DFT results

- palladium hydride (PdH) (Pbam, orthorhombic), (0 1 0) surface: r2SCAN meta-GGA work function Φ 5.10 eV
- Sc2VMoC4 (P63/mmc), (10-12) surface: DFT (PBEsol) work function Φ 3.63 eV
- LaInBiAs (P21/m), (101) surface: r2SCAN+rVV10 work function Φ 3.91 eV
- Zr5Al3C (P63/mcm), (0001) surface: r2SCAN meta-GGA work function Φ 3.46 eV
- Sn<sub>7</sub>Sb<sub>2</sub>Te<sub>2</sub> (0001) (R-3m, rhombohedral): DFT (PBEsol) work function Φ 4.01 eV
- Pb<sub>5</sub>Ca (1 3 1) (Cmmm, orthorhombic): r2SCAN meta-GGA work function Φ 3.54 eV
- AlB2-type magnesium diboride (0001): r2SCAN meta-GGA work function Φ 3.59 eV
- W<sub>4</sub>ScC<sub>5</sub> (0001) (P6<sub>3</sub>/mmc, hexagonal): r2SCAN meta-GGA work function Φ 3.13 eV